DFT results

Formula, Case, Theory, Remark, Initial-state Bader charge of N (no core hole) [e], q_Bader(N) with the core hole (hole charge included) [e], Bader electron gain ΔN of the adsorbate in response to core ionization (overestimates the transferred charge), Range of initial-state N 1s core-level shifts among like atoms (max − min) [eV]
"(100) surface of Si0.5Ge0.5 with each dimer capped by OH at silicon and H at germanium, the groups alternating sides along the row", "N atom (bonded to 2 C and Hf; one of 3 alike) of intact adsorbed Hf(NMe2)4, at a coverage of 0.82/nm²", r²SCAN on r²SCAN+rVV10 geometries, "one random arrangement of the alloy; at best metastable, as a reacted form is lower", -1.29, -1.20, 0.12, 0.32